Compound & Space group & System & Method & Remark & Result \\
\hline
pristine Ru(0001) & - & reaction [CH3O3S]* + HfCp(NMe2)3 → NMe2* + [CH3O3S]Hf(C5H5)(NMe2)2* (HfCp(NMe2)3 = (cyclopentadienyl)tris(dimethylamido)hafnium) at a full inhibitor layer of methanesulfonic acid (bound by MeSO3H → CH3SO3* + ½ H2; 5.7 per nm²), in-plane cell area 1.57 nm², pressure of the gas 10 Pa & transition-state theory on r2SCAN+rVV10 & not checked against measurements; from a constrained structure, not a true saddle; with estimated vibrations & log10 of the prefactor of the reaction from the adsorbed state in s⁻¹ (250 °C) 8.4; log10 of the rate constant of the reaction from the adsorbed state in s⁻¹ (250 °C) -54.2 \\
SiH₃OH/W(110) adsorption system & - & - & RPBE//rev-vdW-DF2 & the same calculation in rev-vdW-DF2 missed its lab check on binding energies; some starts fell apart, so it may be short-lived & harmonic free energy of adsorption at 10 Pa (200 °C) -0.94 eV; harmonic free energy of adsorption at 10 Pa (300 °C) -0.68 eV; harmonic free energy of adsorption at 10 Pa (400 °C) -0.41 eV \\
InGaZnO₄ in the amorphous state & - & O atom (bonded to 3 Ga; 3.01 Å from the defect) at interstitial H (charge -1; as H on metal; nearest metals Zn at 1.6 Å, In at 1.9 Å, Zn at 2.6 Å, Ga at 3.0 Å and In at 3.3 Å) & LAK on r2SCAN geometries & such values missed their lab check; a learned potential made the glass; usually not the lowest form at this charge & quadrupole coupling C_Q of ¹⁷O 4.83 MHz \\
PF3 adsorbed on hydroxylated α-Al2O3(0001), with 15.3 bridging OH per nm² & - & coverage 0.73 per nm², intact & r2SCAN+rVV10 & not checked against measurements & adsorption energy (negative if bound) -0.50 eV \\
SiO₂ on (001) silicon (model 4) & - & Si atom (bonded to 5 O at 1.66 to 1.81 Å; 1.8 Å from the defect's centre; 3.9 Å into the amorphous SiO2 from the interface) at an O dangling bond (backed by one Si) (charge -1; 3.1 Å into the amorphous SiO2 from the interface) in a stack & r2SCAN ΔSCF on HSE06 geometries & atoms' shifts narrowly missed their lab check; one small model of the interface; the frozen core made Si's shifts 12% too large in test molecules & core-level Si 2p binding-energy shift (relative to the same atom without the defect) -1.04 eV \\
low-cristobalite SiO₂(101) (single-silanol coverage: 4.9 nm⁻²) & - & band of the bend of OH bonded to Si (the lower in wavenumber of 2 such; one mode per cell) at the reacting site before the step O-H* + Hf(OMe)4 → O-Hf(OMe)3* + MeOH, cell area 1.6 nm² & rev-vdW-DF2 & not checked against measurements & infrared intensity (per cell, field normal to the surface) 160 km/mol \\
MgO & Fm-3m & in shear on (110) along [001], other stresses relaxed & GGA-PBEsol & the same calculation in r2SCAN missed its lab check; in r2SCAN an instability sets in before the peak & ideal shear strength (first peak of the true stress) 40.4 GPa \\
titanium monosilicide & Pnma & suspended 0.56 nm diameter [010]-oriented nanowire, modeled as a periodic Ti₃Si₃ cell of 6 atoms & RPBE on rescaled r2SCAN geometries & - & largest atomic magnetic moment 0.88 μB; lowest atomic magnetic moment (negative if opposed to the largest) -0.06 μB; net sum of the atomic magnetic moments (per 6-atom cell) 1.33 μB \\
the gas-phase dissociative ionization e⁻ + Zr(NH2)4 → Zr(NH2)3⁺ + NH2 + 2 e⁻ & - & - & CCSD(T)//ωB97X-D3(BJ) & not checked against measurements & thermochemical threshold energy at 0 K 10.07 eV \\
silicon carbide & P6₃mc & one In atom replacing one Si atom at the (5,3)-type triple Shockley SF on (0001), 4H host, Zhdanov sequence running toward the Si-terminated surface, -1 charge state, energy zero at its bulk hexagonal site on the polar SF's lower-energy side & HSE06 on r2SCAN geometries (VASP) & not checked against measurements; uncertain by about 0.01 eV from the potential step across the fault & site energy (0.9 Å from the fault's middle towards the anion face, in cubic stacking) 0.142 eV; site energy (1.6 Å from the fault's middle towards the cation face, in hexagonal stacking) 0.058 eV \\
bare Mo(110) & - & reaction [C2H5O]* + Mo(NtBu)2(NMe2)2 → NMe2* + [C2H5O]Mo(NtBu)2(NMe2) (Mo(NtBu)2(NMe2)2 = bis(tert-butylimido)bis(dimethylamido)molybdenum) at a full inhibitor layer of ethanol (bound by EtOH → C2H5O* + ½ H2; 5.9 per nm²), 1.54 nm² cell & rev-vdW-DF2//r2SCAN+rVV10 & not checked against measurements; the separated products may be too high & reaction energy (from the separated reactants to the separated products) 1.27 eV \\
Hf(NEtMe)4 adsorbed on amorphous HfO2 with 6.7 OH per nm² & - & coverage 0.42 per nm², reacted: HfC12H33N4 (with H from the surface, on O) & ωB97M-V//r2SCAN+rVV10 & not checked against measurements; one small patch, and a learned potential made the glass; other products may be lower & reactive adsorption energy from the gas (negative if exothermic) -2.68 eV \\